Calculations on trigonal AlIr (P3m1) (at the lattice parameters of NiAl) with WC yield a computed electronic band gap of 0.00 eV.
With HISS, we obtain for tetragonal SnVZr (P4/nmm) (at the lattice parameters of ZrTiSn) a computed electronic band gap of 0.00 eV.
With PBEsol+SOC, we obtain for CuMg2As2O8 (P-1) a computed electronic band gap of 0.79 eV.
Calculations on MgAl2TiO6 (R3) (-3.6% uniaxial strain along [0001], other dimensions held) with DD-RSH-CAM yield a computed electronic band gap of 7.14 eV.